Calculated properties

With DFT-r2SCAN, we obtain for Nb₅VRu₄ (P4/mmm, no. 123) a computed band gap of 0.00 eV. With DFT-HSE06, we obtain for Zn2GaPN4 (I-4) a computed band gap of 3.88 eV. Calculations on Pb₄Zr₂Sb₂O₁₃ (Imm2, no. 44) with DFT-r2SCAN yield a computed band gap of 1.94 eV. Calculations on TlLaSe₂ (P6₃/mmc, no. 194) with DFT-HSE06 yield a computed band gap of 2.20 eV.